C8H5ClIN3 (Pna21) | r²SCAN+rVV10 | electrons per atom (filled shells, I 5p): 4.8 | band centre from the valence band top (filled shells, I 5p): -1.68 eV | electrons per atom (filled shells, Cl 3p): 5.1 | band centre from the valence band top (filled shells, Cl 3p): -3.25 eV
PdTi5S10 (P-1) | r²SCAN | elastic constant (C45): -1.5 GPa | elastic constant (C46): -2.0 GPa | elastic constant (C56): 18.1 GPa
LaPdPtIn (R3m) | r²SCAN | wavelength (dip in reflectance): 440 nm | reflectance (dip in reflectance): 40 %
Mg3Pd2Sn2 (C2/m) | r²SCAN | mean Bader charge (Mg): 1.54 e | mean Bader charge (Pd): -1.84 e | mean Bader charge (Sn): -0.46 e
Ta2Ru5SnB2 (P4/mbm) | r²SCAN | states at the Fermi level: 0.29 per eV per atom
La4RuSe2S (P2/m) | r²SCAN+rVV10 | unscreened plasma energy of free electrons: 2.69 eV | least unscreened plasma energy over polarisations: 2.05 eV | lowest plasmon: 11.24 eV | sunlight absorbed by an opaque piece: 63 % | daylight through a 10 nm film: 43 % | width of hyperbolic range: 0.00 eV
Nd2Co3Ga9 (Cmcm) | r²SCAN | mean Bader basin volume (Nd): 18.6 Å³ | mean Bader basin volume (Co): 14.5 Å³ | mean Bader basin volume (Ga): 15.9 Å³
BaMgO2 (Cmcm) | HSE | computed band gap: 4.68 eV
Gd2YMg3Pd2Au (Amm2) | r²SCAN | nearest neighbours (Mg–Au): 2.76 Å | nearest neighbours (Mg–Pd): 2.87 Å | nearest neighbours (Gd–Pd): 3.04 Å | nearest neighbours (Y–Pd): 3.05 Å
Y2RuIrGe2 (Pmc21) | r²SCAN | nearest neighbours (Ru–Ge): 2.51 Å | nearest neighbours (Ir–Ge): 2.54 Å | nearest neighbours (Y–Ru): 2.96 Å | nearest neighbours (Y–Ir): 2.98 Å
Sr2NpS4 (Pbam) | r²SCAN+rVV10 | nearest neighbours (Np–S): 2.64 Å | nearest neighbours (Sr–S): 2.96 Å
Sc6Sn2Si (P-62m) | r²SCAN | site moments (Sn): -0.06 μB | site moments (Si): -0.08 μB
CsPbBiTe3 (P21/m) | r²SCAN+rVV10 | computed band gap: 0.95 eV
ZrTa2Nb (P4/mmm) | r²SCAN (remark: metallic, and in good metals electrons carry most of the heat) | bulk over shear modulus: 3.27 | longitudinal sound speed: 4.25 km/s | transverse sound speed: 1.98 km/s | mean sound speed: 2.23 km/s | Debye temperature: 248 K | minimum lattice thermal conductivity: 0.64 W/(m K)
Ta6CoAs2 (P-62m) | r²SCAN | mean interband ε2 from 800 to 2500 nm: 48
Bi3CuO6 (P21) | r²SCAN+U | mean Bader charge (Bi): 2.01 e | mean Bader charge (Cu): 1.11 e | mean Bader charge (O): -1.19 e